| compound | symmetry | system | theory | typical distance from Ge to the nearest Ge [Å] | typical distance from Ge to the nearest Ir [Å] | typical distance from Ir to the nearest Ir [Å] |
|---|---|---|---|---|---|---|
| Ir | Fm-3m | randomly placed Ge atoms on Ir sites, 12.0 per 100 lattice sites | PBEsol | 2.95 | 2.59 | 2.68 |